Interstitial N in Zr (space group P63/mmc) (most stable site, N next to 6 Zr, N taken from NH3 with release of H2) was studied in r2SCAN+rVV10 on rescaled r2SCAN geometries (remark: the same calculation in r2SCAN missed its lab check on heats of solution), where its solution energy without ZPE correction equals -3.29 eV and its heat of solution with the ZPE correction calculated in r2SCAN equals -3.72 eV.
a single Mo atom adsorbed on a pseudomorphic Nb single layer on Mo(110) was studied in GGA-PBEsol (remark: the same calculation in r2SCAN+rVV10 missed its lab check on metal adatoms; the added element's arrangement is assumed), where its E_ads (vs. isolated atom, negative = bound) equals -4.931 eV.
NH₃ adsorbed on the clean GaN(10-10) surface (intact molecule, surface coverage 1.01 nm^-2) was studied in RPBE-D3//r2SCAN+rVV10 (remark: not checked against measurements), where its adsorption energy (negative if bound) equals -1.39 eV.
Within PBEsol on HSE06 geometries, a Si dangling bond (backed by three O) (charge +1; 4.0 Å into the amorphous SiO2 from the interface; nearest its centre are Si at 0.0 Å, O at 1.6 Å and O at 1.6 Å) in a stack of SiO₂/strained-Si₀.₇₅Ge₀.₂₅(110) (in-plane lattice constant of Si) (remark: atoms' shifts narrowly missed their lab check; one small model of the interface; atoms move off their sites) is found to have an initial-state Si 2p binding energy shift due to the defect, for a single atom 0.0 Å from the defect centre of 2.05 eV, a defect-induced O 1s core-level binding energy shift (initial-state approximation, single atom at 1.6 Å from the defect centre, 3rd highest in value of 3 groups there) of 0.93 eV, a defect-induced chemical shift of the oxygen 1s binding energy (initial state, one atom, 2nd highest value among 3 environments at 1.6 Å from the defect centre) of 1.04 eV, an initial-state O 1s core-level shift (CLS) in binding energy due to the defect for a single atom at 1.6 Å from its centre (highest in value of 3 inequivalent sites there) of 1.10 eV, an initial-state O 1s binding energy shift due to the defect, for a single atom 1.8 Å from the defect centre of 3.13 eV and an initial-state Si 2p binding energy shift due to the defect, for a single atom 2.9 Å from the defect centre of 0.80 eV.
Within collision theory for hard spheres 5 Å across, the gas-phase ligand exchange MoO2Br2 + AlH(CH3)2 → MoH(O)2Br + Al(CH3)2Br (remark: not checked against measurements; no saddle was found, and the real rate may be far lower) is found to have a log10 of the upper-bound bimolecular rate constant in cm³/(molecule·s) at 100 °C (high-pressure limit) of -9.5, a log10 of the upper-bound bimolecular rate constant in cm³/(molecule·s) at 200 °C (high-pressure limit) of -9.4, a log10 of the upper-bound bimolecular rate constant in cm³/(molecule·s) at 300 °C (high-pressure limit) of -9.4 and a log10 of the upper-bound bimolecular rate constant in cm³/(molecule·s) at 400 °C (high-pressure limit) of -9.4.
Within ωB97M-V/SMD//B3LYP-D4 with no outer waters, the aqueous conversion of [MoOCl(OH)3(H2O)]⁻ (distorted octahedral, doublet) to [MoOCl(OH)3]⁻ (trigonal bipyramidal, doublet) (H₂O(l) used to balance the equation) (remark: not checked against measurements) is found to have a standard Gibbs energy change (ΔG°, 25 °C) of -11.7 kJ/mol.
The reaction Ru(tmm)(CO)3 → Ru(tmm)(CO)2* + CO (Ru(tmm)(CO)3 = tricarbonyl(trimethylenemethane)ruthenium) on a-Si₂N₂O (NH₂: 1.7 nm⁻², OH: 3.4 nm⁻², NH: 3.4 nm⁻²) (1.18 nm² periodic slab, gas held at 10 Pa) was studied in transition-state theory on optB88-vdW//r2SCAN+rVV10 (remark: r2SCAN+rVV10 missed its lab check on sticking probabilities; its edge-sharing tetrahedra may be unusually reactive; one patch of a glass that a learned potential made; the slab has a lower form; with estimated vibrations), where its log10(r_net / s⁻¹) per site at 150 °C, competing reactions neglected equals -9.5, its log10(r_net / s⁻¹) per site at 250 °C, competing reactions neglected equals -7.7, its log10(r_net / s⁻¹) per site at 350 °C, competing reactions neglected equals -6.4 and its log10(r_net / s⁻¹) per site at 450 °C, competing reactions neglected equals -5.5.
the zirconium arsenide ZrAs (space group #225) (geometry optimized at the r²SCAN level) was studied in HSE (remark: the lattice has imaginary phonons at 295 K in one or more functionals), where its average Fermi velocity equals 9.03 ×10⁵ m/s.
Within B2GP-PLYP-D3(BJ)//ωB97X-D3(BJ), dissociative ionization of gas-phase PCl₂(NCO) by electron impact to give PCl(NCO)⁺ + Cl + 2e⁻ (remark: not checked against measurements) is found to have a thermochemical threshold E_th(0 K) of 11.38 eV.
one Ti atom on free-standing pristine monolayer 1H-MoSe2 was studied in RPBE on r2SCAN+rVV10 geometries (remark: not checked against measurements; assumes that the spin changes freely; a lower state that displaces an atom of the sheet isn't counted), where its trans-sheet penetration energy barrier measured from the deepest adsorption or binding site equals 0.99 eV.
Within DFT-LDA, ilmenite-structured GdAlO₃ (zero applied stress) (remark: not checked against measurements; the ilmenite-type cell's phonons weren't tested) is found to have an E_rel (perovskite reference) of 1156.4 meV per formula unit.
Within PBEsol on r2SCAN geometries, Ni diffusing by the vacancy mechanism in titanium nitride TiN (space group #225) (at a N lattice site with a paired N vacancy, rich limits bounded by the pure elements or by spontaneously forming vacancies, no competing compounds included) (remark: the same calculation in r2SCAN missed its lab check; diffusion in real samples may be far faster) is found to have a Q with thermal equilibrium vacancies (Ti-rich limit) of 2.68 eV and a Q with thermal equilibrium vacancies (N-rich limit) of 5.22 eV.
Within rev-vdW-DF2//r2SCAN+rVV10, the reaction EtI → C2H5* + I* (EtI = iodoethane) on bare W(110) slab (simulation cell cross-section 1.13 nm²) (remark: r2SCAN+rVV10 missed its lab check on barriers) is found to have an E_a from the adsorbed state of 0.20 eV and an energy of the transition state with respect to the separated reactants of -1.13 eV.
Within a collision-limit estimate on PBE0-D3(BJ), the gas-phase reaction TeH(SH) → TeH + SH (remark: not checked against measurements; spin-orbit coupling is treated only roughly) is found to have a log10 of the upper limit to the high-pressure-limit rate constant (s⁻¹) at 200 °C of -7.6, a log10 of the upper limit to the high-pressure-limit rate constant (s⁻¹) at 300 °C of -3.5 and a log10 of the upper limit to the high-pressure-limit rate constant (s⁻¹) at 400 °C of -0.6.
Ni(tmeda)Cl2 adsorbed on Al/Ni-terminated NiAl(110) precovered with 12.2 Al per nm² (1.64 nm² cell, tmeda: tetramethylethylenediamine) was studied in rev-vdW-DF2 (remark: an adsorbed state may be short-lived; it may split as it lands), where its minimum bond length from adsorbed-species chlorine to surface aluminum equals 2.29 Å, its maximum Ni–N bond distance in the adsorbate equals 2.13 Å, its C–N bond distance in the adsorbate equals 1.48 Å, its C-C bond length of the adsorbed species equals 1.51 Å and its maximum Ni–Cl bond distance in the adsorbate equals 2.37 Å.
the surface reaction NbF₂* + H* → NbF* + HF* on the Si-terminated NbSi₂(10-12) surface was studied in harmonic transition-state theory on r2SCAN+rVV10//rev-vdW-DF2 (remark: the same calculation in rev-vdW-DF2 missed its lab check on barriers; the saddle is only one stage's, and another may be higher; DFT didn't follow the whole path; the saddle is mainly another motion than the bond's breaking), where its log10 k_b (s⁻¹ per site, unit coverages) at 300 °C equals 10.0.
The metal atom (of those within 4 Å) whose 1s level changes most at interstitial H (charge +1) in amorphous mixed oxide of indium, gallium and zinc in the atomic proportions 2:2:1 was studied in HSE06 on r2SCAN geometries (remark: such values missed their lab check, which had only other elements; a learned potential made the glass; some sites include a lasting rearrangement of the glass), where its mean absolute ¹¹⁵In NQCC (C_Q) for 11 sites occupied by In equals 256 MHz, its unsigned quadrupolar coupling C_Q of the ¹¹⁵In nucleus, lowest value among 11 sites where the species is In equals 119 MHz, its ¹¹⁵In nuclear quadrupole coupling constant C_Q (absolute value, maximum over 11 indium sites) equals 396 MHz, its 1σ width of the distribution of indium-115 quadrupolar coupling (C_Q) magnitudes over 11 In sites equals 100 MHz, its unsigned ¹¹⁵In QCC (C_Q), avg. of the 7 sites with In–O CN of 5 equals 263 MHz and its unsigned ¹¹⁵In QCC (C_Q), avg. of the 4 sites with In–O CN of 6 equals 244 MHz.
Within PBE0-D3(BJ)//ωB97X-D3(BJ), the gas-phase ligand exchange Ni(EtCp)2 + AlH3 → NiH(EtCp) + AlH2(EtCp) (remark: not checked against measurements) is found to have a TS enthalpy at 298 K vs. separated reactants (triplet path, step 1 of 2) of -17.8 kJ/mol.
the gas-phase dissociative electron attachment e⁻ + BH2(OEt) → BH(OEt)⁻ + H was studied in ωB97M-V//ωB97X-D3(BJ) (remark: not checked against measurements), where its thermochemical threshold E_th(0 K) equals 4.31 eV.
Within GGA-PBEsol, the jump of one host Y atom into a neighboring Y vacancy in YSi (space group Cmcm) (3.54 Å jump with fractional vector 0, 0.28, -0.5) (remark: not checked against measurements) is found to have a saddle-point energy relative to the initial state of 2.71 eV.
Within r2SCAN with semicore states, an O atom (bonded to 2 In and 2 Zn at 1.92 to 2.42 Å) in amorphous InGaZnO4 of low density (5.24 g/cm³) (defect-free, quenched sample 1) (remark: such values missed their lab check; a learned potential made the glass) is found to have an oxygen-17 quadrupolar coupling C_Q of -3.20 MHz.
Within GGA-PBEsol, Pca2₁ ZrO₂ with 9.38% Ca on cation sites, compensated by vacancies on 4.69% of O sites (mechanically free, single Zr₂₉Ca₃O₆₁ SQS, monodomain, long axis as 1, polarization as 3, sign of P taken from the fluorite reference) (remark: not checked against measurements; the polar phase is strongly distorted; uncertain, as one strain is very soft; functionals disagree widely) is found to have a d33 of -1.6 pm/V.
the gas-phase dissociation SiMe(SH) → Si(SH) + CH3 was studied in ωB97M-V//ωB97X-D3(BJ) (remark: not checked against measurements), where its bond dissociation energy (BDE) at 0 K equals 3.15 eV.
the aluminum–rhenium neutral-atom pair in isolation (spin treatment: unrestricted, state: lowest found) was studied in scalar-relativistic r2SCAN, where its expectation value of the total spin-squared operator S² at r = 0.25 Å equals 0.00, its expectation value of the total spin-squared operator S² at r = 0.3 Å equals 0.00, its expectation value of the total spin-squared operator S² at r = 0.35 Å equals 0.00, its expectation value of the total spin-squared operator S² at r = 0.4 Å equals 0.00, its expectation value of the total spin-squared operator S² at r = 0.45 Å equals 0.00 and its expectation value of the total spin-squared operator S² at r = 0.5 Å equals 0.00.